Calculated properties

At the RPBE level, Ta4Zr4C7(0 0 1) surface (space group I4/mmm) shows a RPBE-calculated adsorption energy E_ads for CO of -0.99 eV.